Computed values

## Al3Ti2N in P6_3/mmc, #194
DFT-PBEsol results
density: 3.72 g/cm³
energy above competing phases: 124 meV/atom
states at Fermi level: 0.46 per eV per atom

## Sn8Ti13N7 in R-3m, #166, anion: N
DFT-r2SCAN results
energy of hydrolysis to NH3: -1.79 eV per H₂O

## VGd2O2Se2 in C2/m, #12
DFT-r2SCAN results
formation energy: -2.65 eV/atom

## MnIr2Si in I4/mmm, #139
DFT-r2SCAN results
density: 14.52 g/cm³
energy above competing phases: 80 meV/atom
cohesive energy: 6.06 eV/atom
states at Fermi level: 0.28 per eV per atom

## W24N47Cl in C2
r2SCANh results
net magnetic moment: 0.00 μB/atom

## AlZrPt2 in P6_3/mmc, #194, (0001)-oriented surface
DFT-PBEsol results
surface energy: 2.14 J/m2

## SrCoAs in P213
DFT-r2SCAN results
net magnetic moment: 0.00 μB/atom

## K2Si2O5 in Cmme, #67
DFT-r2SCAN results
bulk modulus: 50 GPa

## MoCu7Tl23NaBr48 in P-1, #2
r2SCAN+U+rVV10 results
shear modulus: 7 GPa
Young's modulus: 20 GPa

## VIn16GdAs6Se36 in P1, #1
r2SCAN+rVV10 results
bulk modulus: 27 GPa

## TmAu3 in I4/mmm
DFT (LDA) results
bulk modulus: 148 GPa

## MgAg2P2S6 in C2/c, #15
r2SCAN+U, scaled to measurement results
energy of Mn²⁺'s emission from r2SCAN+U: 1.47 eV